DFT results

wurtzite AlN with Ca on 8.33% of the cation sites and Si on 8.33% of the cation sites (stress-free, one quasi-random Al40Ca4Si4N48 cell, single domain) was studied in r²SCAN+rVV10 (remark: not checked against measurements), where its elastic stiffness coefficient c11 (Voigt notation) equals 355 GPa, its elastic stiffness coefficient c12 (Voigt notation) equals 132 GPa, its elastic stiffness coefficient c13 (Voigt notation) equals 111 GPa, its elastic stiffness coefficient c33 (Voigt notation) equals 333 GPa and its elastic stiffness coefficient c44 (Voigt notation) equals 104 GPa.